HgCsTeF (Cmc21) / r2SCAN+rVV10 / formation energy: -1.5 eV/atom